Calculated properties

| Compound | System | Theory | Remark | Smallest bond length d(Al–O) [Å] | Maximum Al–O bond length [Å] | Bond length between surface Al and adsorbate Cl [Å] |
|---|---|---|---|---|---|---|
| amorphous Al₂O₃ with 7.2 OH groups/nm² | surface Al atom (bonded to 4 O, and to Cl of the adsorbate; 1.5 Å below the adsorbate-free surface's top heavy atom) beside reacted SiHCl3 (split into Cl2H2OSi (with OH from the slab, with no bond to the surface) and Cl (on Al)), surface concentration Γ = 0.90 nm⁻² | r2SCAN+rVV10 | one small patch, and a learned potential made the glass; the surface is metastable, as it has a lower form; other products may be lower | 1.79 | 1.94 | 2.16 |